First-principles data

compound  space group  case  method  result
ErZn12  I4/mmm  (110) surface, ending in half a plane of Zn over 2 Zn and 2 Zn and, on the other side, ending in half a plane of Zn over ErZn2  r2SCAN meta-GGA  average surface formation energy 1.36 J/m²; mean tensile surface stress averaged over in-plane directions 0.4 N/m
monoclinic B6 Ca2 O11  P21/c  vanadium incorporated on the Ca sublattice, 4e site (0.42, 0.16, 0.64)  r²SCAN with HSE06 band edges  E(0/2−) - E_VBM 5.83 eV; E_CBM - E(0/2−) 1.69 eV; E(2−/3−) - E_VBM 6.88 eV; E_CBM - E(2−/3−) 0.64 eV